DFT results

1. m-HfO2, N_i–Nb_Hf complex, charge 0, on the O site with 3 Hf at 2.04 to 2.14 Å: r²SCAN Bader charge of O (one atom 2.9 Å from the defect's centre) -1.32 e, Bader charge of Hf (one atom 3.0 Å from the defect's centre) 2.61 e, Bader charge of O (one atom 3.2 Å from the defect's centre) -1.26 e, Bader charge of O (one atom 3.3 Å from the defect's centre) -1.29 e, Bader charge of O (mean over 2 atoms 3.4 Å from the defect's centre) -1.31 e, Bader charge of Hf (one atom 3.6 Å from the defect's centre) 2.66 e
2. low-cristobalite SiO2 (101) facet carrying trimethylsilyloxy groups at 2.4/nm² and OH at 2.4/nm², O atom (in a molecule with no bond to the surface; bonded to 2 H; accepting an H bond from O, donating 2 H bonds to O) of intact adsorbed H2O, coverage 0.61 per nm²: r²SCAN on r²SCAN+rVV10 geometries (remark: one of several forms of this termination) Bader charge of O (ground state) -1.42 e, Bader charge of O (with the core hole, counting its charge) -0.94 e, adsorbate's gain of Bader electrons with the core hole (which overstates the charge transfer) 0.16
3. A-type La2O3, Zr_La–Y_La complex, charge +1, on the O site with 4 La at 2.37 to 2.45 Å: r²SCAN Bader charge of O (one atom 1.3 Å from the defect's centre) -1.37 e, Bader charge of O (mean over 2 atoms 2.2 Å from the defect's centre) -1.38 e, Bader charge of O (mean over 2 atoms 2.6 Å from the defect's centre) -1.43 e, Bader charge of O (one atom 2.9 Å from the defect's centre) -1.36 e, Bader charge of La (one atom 3.1 Å from the defect's centre) 2.09 e, Bader charge of O (one atom 3.1 Å from the defect's centre) -1.42 e
4. bare anatase TiO2(101), surface O atom (bonded to 2 Ti, and to Ti of the adsorbate; level with the adsorbate-free surface's top heavy atom; one of 2 alike) beside intact adsorbed TiCl4, coverage 0.86 per nm²: r²SCAN on r²SCAN+rVV10 geometries Bader charge of O (ground state) -1.15 e, Bader charge of O (with the core hole, counting its charge) -0.76 e
5. bare α-Al2O3(1-102), surface O atom (bonded to H and 3 Al; donating an H bond to O; 0.1 Å above the adsorbate-free surface's top heavy atom) beside reacted acetylacetone (enol) (split into C5H7O2 (on Al) and H (on O)), coverage 0.82 per nm²: r²SCAN on r²SCAN+rVV10 geometries (remark: other products may be lower) Bader charge of O (ground state) -1.52 e, Bader charge of O (with the core hole, counting its charge) -0.94 e
6. c-In2O3, Zn_In–Ga_In complex, charge -1, on the In site with 6 O at 2.18 Å and the In site with 6 O at 2.13 to 2.23 Å, atom: O with 1 Ga at 1.99 Å, 2 In at 2.12 to 2.19 Å and 1 Zn at 2.30 Å, 2.0 Å from the defect: r²SCAN Bader charge of O (ground state) -1.28 e, change in the Bader charge of O (from the perfect crystal) 0.01 e
7. adsorbate-free Y2O3(111) in the bixbyite structure, O atom (bonded to Mo) of intact adsorbed MoO2Cl2, coverage 0.52 per nm²: r²SCAN on r²SCAN+rVV10 geometries (remark: partly dissociated, with a bond stretched by over 18%; at best metastable, as a reacted form is lower; less sure, as electrons probably drifted into a level that the hole pulls down) Bader charge of O (with the core hole, counting its charge) -0.49 e, adsorbate's gain of Bader electrons with the core hole (which overstates the charge transfer) 0.41
8. rhombohedral perovskite LaAlO3, Sr_La–N_O complex, charge +2: r²SCAN Bader charge of O (one atom 2.0 Å from the defect's centre) -1.00 e, Bader charge of Al (one atom 2.3 Å from the defect's centre) 2.47 e, Bader charge of O (one atom 2.5 Å from the defect's centre, the lower in value of 2 sorts there) -1.58 e, Bader charge of O (one atom 2.5 Å from the defect's centre, the higher in value of 2 sorts there) -1.01 e, Bader charge of O (one atom 2.6 Å from the defect's centre) -1.57 e, Bader charge of Al (one atom 2.7 Å from the defect's centre) 2.49 e
9. MoSi2 (space group I4/mmm), O_i center, most stable site, O next to 2 Si and 2 Mo: r²SCAN Bader charge of O -1.64 e, Bader volume of O 8.8 Å³
10. monoclinic ZrO2 (space group P21/c), Nb_Zr–Ge_Zr complex, charge +1, atom: O with 1 Ge at 1.93 Å, 1 Nb at 2.13 Å and 1 Zr at 2.20 Å, 1.9 Å from the defect: r²SCAN Bader charge of O (ground state) -1.27 e, change in the Bader charge of O (from the perfect crystal) 0.03 e
11. bare, unpassivated (100) MgO, surface O atom (bonded to 4 Mg, and to Zr of the adsorbate; 0.4 Å above the adsorbate-free surface's top heavy atom) beside intact adsorbed Zr(NMe2)4, coverage 0.71 per nm²: r²SCAN on r²SCAN+rVV10 geometries Bader charge of O (ground state) -1.61 e, Bader charge of O (with the core hole, counting its charge) -0.94 e
12. hafnon (HfSiO4), Si_Hf–Si_Hf complex, charge -2, atom: O with 2 Si at 1.59 to 1.62 Å, 1.6 Å from the defect: r²SCAN Bader charge of O (ground state) -1.62 e, change in the Bader charge of O (from the perfect crystal) -0.14 e
13. orthorhombic Hf0.5Zr0.5O2 between TiN(111) electrodes with 5.6 more O per nm², O atom (bonded to 2 Ti at 2.22 to 2.26 Å, 2 Hf at 2.26 Å and 1 La at 2.44 Å; bonded to the added La; 1.6 Å into the orthorhombic Hf0.5Zr0.5O2 from the electrode's outer plane that the polarization points towards) at La on Ti's site (0.3 Å outside the electrode's outer plane that the polarization points towards) in a stack: r²SCAN (remark: one small model of the interface; the oxide has a head-to-head domain wall) Bader charge of O (ground state) -1.42 e, gain of electrons on the atom with a core hole (in the bands within about 1 eV of the Fermi level) -0.01
14. hydroxylated β-Ga2O3(010), with 5.8 terminal OH and 5.8 bridging OH per nm², surface O atom (bonded to H and Ga, and to Zr of the adsorbate; 0.2 Å below the adsorbate-free surface's top heavy atom) beside the adsorbed product of the step O-H* + ZrCp(NMe2)3 → O-Zr(C5H5)(NMe2)2* + HNMe2, coverage 0.73 per nm²: r²SCAN on r²SCAN+rVV10 geometries (remark: the product may have lower forms) Bader charge of O (ground state) -1.29 e, Bader charge of O (with the core hole, counting its charge) -0.84 e
15. rutile SnO2(110) hydroxylated to 4.7 terminal OH and 4.7 bridging OH per nm², surface O atom (bonded to H and Sn, and to In of the adsorbate; donating an H bond to O; 0.1 Å above the adsorbate-free surface's top heavy atom) beside the adsorbed product of the step O-H* + InMe3 → O-InMe2* + CH4, coverage 0.78 per nm²: r²SCAN on r²SCAN+rVV10 geometries (remark: the product may have lower forms) Bader charge of O (ground state) -1.29 e, Bader charge of O (with the core hole, counting its charge) -0.82 e
16. bare 4H-SiC(11-20), O atom (in C2H3O2; bonded to C, and to Si of the surface; one of 2 alike) of reacted acetic acid (split into C2H3O2 (on C and Si) and H (on C)), coverage 0.93 per nm²: r²SCAN on r²SCAN+rVV10 geometries (remark: other products may be lower) Bader charge of O (ground state) -1.37 e, Bader charge of O (with the core hole, counting its charge) -0.80 e, adsorbate's gain of Bader electrons with the core hole (which overstates the charge transfer) 0.36, range of the initial-state O 1s shifts over the like atoms (highest less lowest) 0.06 eV